Computed values

According to SG4, PdLaTe (No. 187) has a mean density of states in a window of roughly ±0.2 eV centred on E_F of 0.755 states/eV per atom, an average Fermi velocity of 3.497 10⁵ m/s, an unscreened plasma energy averaged over polarisation directions of 3.495 eV, an ω_p (basal plane) of 2.940 eV, a free-carrier plasma energy in the c direction of 4.400 eV and a (ρλ)_avg over directions of 16.17 10⁻¹⁶ Ω m².
According to HISS, RuIrW₂ (No. 65) has a mean density of states in a window of roughly ±0.2 eV centred on E_F of 0.498 states/eV per atom.
According to r2SCAN, TaAu2Al (P63/mmc) (on the lattice of ZrAu2Al) has a mean density of states in a window of roughly ±0.2 eV centred on E_F of 0.519 states/eV per atom.
At the PBEsol level, HgZr₂ScN (No. 123) shows a mean density of states in a window of roughly ±0.2 eV centred on E_F of 0.574 states/eV per atom, an isotropic shear modulus μ (Hill approximation) of 84.06 GPa, a modulus of elasticity (Hill average) of 212.0 GPa, a stiffness matrix element C11 of 294.2 GPa, a stiffness matrix element C12 of 93.39 GPa and a stiffness matrix element C13 of 76.60 GPa.
At the BEEF-vdW level, VTiTaN₃ (No. 174) shows a mean density of states in a window of roughly ±0.2 eV centred on E_F of 0.268 states/eV per atom.
At the HSE06 level, ZnZrTa (Cmme) shows a mean density of states in a window of roughly ±0.2 eV centred on E_F of 0.683 states/eV per atom.
At the r2SCAN level, RhTi₂ (No. 139) (biaxially strained by +0.5% in the (100) plane) shows a mean density of states in a window of roughly ±0.2 eV centred on E_F of 0.439 states/eV per atom, an average Fermi velocity of 4.274 10⁵ m/s, an elastic strain energy of 0.780 meV per atom and a mean biaxial stress (tension positive) of 1.576 GPa.
According to LDA, Sc₃C₂ (No. 164) (under an applied pressure of 15 GPa) has a mean density of states in a window of roughly ±0.2 eV centred on E_F of 0.353 states/eV per atom.
At the optB86b-vdW level, W₂TiCN₂ (No. 156) shows a mean density of states in a window of roughly ±0.2 eV centred on E_F of 0.382 states/eV per atom.
At the LDA level, NaAu2Cl3 (I4/mmm) (on the lattice of NaAg2Cl3) shows a mean density of states in a window of roughly ±0.2 eV centred on E_F of 0.213 states/eV per atom.
At the r2SCAN-L level, TaAgCu4 (F-43m) shows a mean density of states in a window of roughly ±0.2 eV centred on E_F of 0.304 states/eV per atom.
At the r2SCAN level, Nb₂Ta₂CN₃ (No. 25) shows a mean density of states in a window of roughly ±0.2 eV centred on E_F of 0.411 states/eV per atom.
According to TM, Ce2O2Te (P-3m1) has a mean density of states in a window of roughly ±0.2 eV centred on E_F of 1.624 states/eV per atom, a spin polarisation near the Fermi level of 96.68 % and a highest spin magnetic moment among all atomic sites of 0.890 Bohr magnetons.
According to PBEsol, Ni₆BSi₂ (No. 189) has a mean density of states in a window of roughly ±0.2 eV centred on E_F of 0.458 states/eV per atom.
At the SCAN level, CuZn₂As (No. 225) shows a mean density of states in a window of roughly ±0.2 eV centred on E_F of 0.209 states/eV per atom and an average Fermi velocity of 8.496 10⁵ m/s.
At the HSE06 level, Zn₂Co₂Ge (No. 164) shows a mean density of states in a window of roughly ±0.2 eV centred on E_F of 0.371 states/eV per atom, an isotropic shear modulus μ (Hill approximation) of 59.60 GPa, a modulus of elasticity (Hill average) of 157.2 GPa, a stiffness matrix element C11 of 248.6 GPa, a stiffness matrix element C12 of 134.6 GPa and a stiffness matrix element C13 of 71.62 GPa.
According to r2SCAN, ScAu5 (P4/mmm) has a mean density of states in a window of roughly ±0.2 eV centred on E_F of 0.359 states/eV per atom, an unscreened plasma energy averaged over polarisation directions of 5.449 eV, an ω_p (basal plane) of 5.705 eV, a free-carrier plasma energy in the c direction of 4.897 eV, a (ρλ)_avg over directions of 12.83 10⁻¹⁶ Ω m² and an in-plane ρ_0 × λ (⊥ c) of 12.39 10⁻¹⁶ Ω m².
According to HSE12s+SOC, Pb₃Se₄ (No. 12) (in the Sn₃Se₄ lattice) has a mean density of states in a window of roughly ±0.2 eV centred on E_F of 0.373 states/eV per atom.
At the r2SCAN+SOC level, In₂Cu₂Co₂TiZr (No. 115) (biaxially strained by -1.6% in the (110) plane) shows a mean density of states in a window of roughly ±0.2 eV centred on E_F of 0.887 states/eV per atom, an elastic strain energy of 3.939 meV per atom and a mean biaxial stress (tension positive) of -2.490 GPa.
At the PBEsol level, In₃SbTe₂ (IST) (No. 71) (under an applied pressure of 0.5 GPa) shows a mean density of states in a window of roughly ±0.2 eV centred on E_F of 0.287 states/eV per atom.
At the HSE12s level, Pt₂MnTi (No. 139) shows a mean density of states in a window of roughly ±0.2 eV centred on E_F of 0.235 states/eV per atom, a spin polarisation near the Fermi level of -1.93 % and a highest spin magnetic moment among all atomic sites of 4.503 Bohr magnetons.
According to LDA, AuPd4In (P3m1) has a mean density of states in a window of roughly ±0.2 eV centred on E_F of 1.011 states/eV per atom.
According to HSE06, ZrHfN (No. 31) has a mean density of states in a window of roughly ±0.2 eV centred on E_F of 0.314 states/eV per atom.
According to LDA, AuTa₃ (No. 223) (in the Hf₃Au lattice) has a mean density of states in a window of roughly ±0.2 eV centred on E_F of 1.570 states/eV per atom.
According to HSE06, Ti₃WN₄ (No. 25) has a mean density of states in a window of roughly ±0.2 eV centred on E_F of 0.064 states/eV per atom, a spin polarisation near the Fermi level of -34.11 % and a highest spin magnetic moment among all atomic sites of 0.592 Bohr magnetons.
At the MS-PBEl level, Al₅CuRh₄ (No. 187) shows a mean density of states in a window of roughly ±0.2 eV centred on E_F of 0.597 states/eV per atom.
According to HISS, Sn₂Ag (No. 225) (remark: doubtful) has a mean density of states in a window of roughly ±0.2 eV centred on E_F of 0.475 states/eV per atom and an average Fermi velocity of 11.85 10⁵ m/s.
At the LDA level, Cu₂VMoGe₄ (No. 99) shows a mean density of states in a window of roughly ±0.2 eV centred on E_F of 0.460 states/eV per atom.
At the HSE06 level, TiRh2Ge2 (I4/mmm) (+3% biaxial strain in the (001) plane) shows a mean density of states in a window of roughly ±0.2 eV centred on E_F of 0.446 states/eV per atom, an elastic strain energy of 22.77 meV per atom and a mean biaxial stress (tension positive) of 7.170 GPa.
According to mBEEF, Mg₄SrBa (No. 216) has a mean density of states in a window of roughly ±0.2 eV centred on E_F of 0.861 states/eV per atom.
At the mBEEF level, TiTaN₂ (No. 51) shows a mean density of states in a window of roughly ±0.2 eV centred on E_F of 0.438 states/eV per atom.
According to SOGGA, AlAg₃ (No. 44) has a mean density of states in a window of roughly ±0.2 eV centred on E_F of 0.270 states/eV per atom and an average Fermi velocity of 10.29 10⁵ m/s.